{"compound": "ordered Hf0.5Zr0.5C", "space_group": "#166", "method": "PBEsol", "ρ(300 K) [uOhm cm]": 15.3}
{"compound": "hexagonal CW", "space_group": "#187", "system": "uniaxial [0001] strain of +2.4%", "method": "PBEsol", "length of lattice vector a [Å]": 2.886, "c-axis lattice parameter [Å]": 2.895, "density [g/cc]": 15.57, "average distance from each atom to its closest neighbor [Å]": 2.207, "d_min(C–first shell) [Å]": 2.207, "longest C–neighbour distance in the first coordination sphere [Å]": 2.207, "measured": "unstrained CW (P-6m2): density 15.77 g/cm³ (X-ray); unstrained CW (hexagonal, P-6m2): a = 2.91, c = 2.84 Å"}
{"compound": "PtTa2W", "space_group": "#123", "method": "EAM (force field)", "remark": "doubtful: it relaxed to a cell whose proportions differ from the given one's by over 8%", "C44 [GPa]": 91.39, "ν (Hill average)": 0.347, "vL (polycrystal) [km s⁻¹]": 4.095, "transverse acoustic velocity vT in polycrystalline form [km s⁻¹]": 1.983, "Debye temperature derived from elastic moduli [K]": 257.3}
{"compound": "Cu2MoRu", "space_group": "#123", "system": "fixed Ti2MoRu cell", "method": "LDA", "N(E) within ~0.2 eV of EF [states/eV per atom]": 0.979, "average band velocity magnitude at EF [10⁵ m/s]": 3.525}